Simulation summary

crystal  space group  system  method  remark  result
KTlAu2Te2  P-3m1  -  r2SCAN+SOC  -  volume 30.6 Å³ per atom
Hf2 Si2 Ti1  P4/mbm  -  DFT-HSE06  -  density of states within about 0.4 eV of the Fermi level 0.561 states/eV per atom
Hf5 In3  P63/mcm  Zr_{Hf} (8-fold site), 1 in every 20 substituted  DFT-r2SCAN  -  lattice constant a 8.411 Å; lattice constant c 5.783 Å; mean distance from the doped site to its 8 nearest neighbours 2.946 Å; change in volume per atom 0.199 %
TaW3S8  Imm2  neutral W vacancy (site 2 of 2), 24-atom cell  HISS  -  density of states within about 0.4 eV of the Fermi level 0.160 states/eV per atom
pentavanadium trisilicide(101) slab  I4/mcm  slab thickness = 10.4 Å  DFT-PBEsol  -  surface energy 2.62 J/m²
gamma-Nb4N3  I4/mmm  -  MS-B86bl  -  density of states within about 0.4 eV of the Fermi level 0.392 states/eV per atom
ordered Hg0.5Mg0.5Te(11-20) slab  R3m  slab thickness = 9.2 Å  PET-OMAD-S (machine-learned potential)  -  surface energy 0.24 J/m²
Fe2 Ni1 Pt1  I4/mmm  Zn_{Fe}, 1 in every 16 substituted  DFT-r2SCAN  -  substitution energy -0.12 eV
Al4 Cu1 Mo10 Rh1  I-42m  -  PET-OMAD-S (machine-learned potential)  -  formation energy -0.13 eV per atom
Br4 Cl2 Rb2 Te1(101) slab  I4/m  slab thickness = 18.3 Å  DFT-HSE06  -  calculated band gap 3.02 eV
C11b Cr2Al  -  Zr_{Al}, 1 in every 9 substituted  MN15-L  -  density of states within about 0.4 eV of the Fermi level 0.706 states/eV per atom
delafossite silver aluminate  R-3m  Ta_{Ag}, 1 in every 7 substituted  DFT-PBEsol  doubtful: differences from other cells or methods may come from unequal k-meshes, smearings or other settings  largest spin moment on one atom 0.567 μB